Simulation summary

Within rigid-ion Morse (force field), orthorhombic SnSiO₄ in No. 65 ((100) biaxial strain, ε = -1.5%) is found to have a total energy per atom referenced to zero strain of 6.143 meV atom⁻¹ and a ⟨σ_∥⟩ (tension positive) of -6.622 GPa.
Within r²SCAN, cubic RbPbI3 in Pm-3m is found to have a bulk modulus of 17 GPa.